compound; case; theory; remark; Hf 4f7/2 XPS peak position on a binding-energy scale zeroed at the adsorbate-free surface's vacuum level and calibrated with one measured line [eV]
amorphous HfO2 with a surface OH density of 6.7 nm⁻²; "surface Hf atom (bonded to 6 O, and to O of the adsorbate; 3.2 Å below the adsorbate-free surface's top heavy atom) beside intact adsorbed SiMe3(OMe), surface coverage 0.84 nm⁻²"; HSE06 ΔSCF on r²SCAN+rVV10 geometries; "its lab check passed, but had no case like this; one small patch, and a learned potential made the glass; its calibration, in a metal, may not carry over; less sure for a transition metal in a compound"; 20.80
α-quartz SiO2(10-10) with 7.6 vicinal silanols per nm²; "Hf atom (in Cl3Hf; bonded to 3 Cl, and to 3 O of the surface) of the adsorbed product of the step O-H* + HfCl4 → O-HfCl3* + HCl, surface coverage 0.76 nm⁻²"; HSE06 ΔSCF on r²SCAN+rVV10 geometries; "its lab check passed, but had no case like this; its calibration, in a metal, may not carry over; the product may have lower forms; less sure for a transition metal in a compound"; 23.26